Compound	System	Method	Remark	Bader charge of Zn (ground state) [e]	Bader charge of Zn (with the core hole, counting its charge) [e]
(0001)-oriented wurtzite-phase ZnO, surface-hydroxylated to 5.6 bridging OH groups/nm²	surface Zn atom (bonded to 3 O, and to N of the adsorbate; 1.2 Å below the adsorbate-free surface's top heavy atom) beside the adsorbed product of the step O-H* + SnMe(NMe2)3 → O-SnMe(NMe2)2* + HNMe2, 0.92 nm⁻² coverage	r2SCAN on r2SCAN+rVV10 geometries	the slab has an unscreened polarization field; the product may have lower forms	1.25	1.82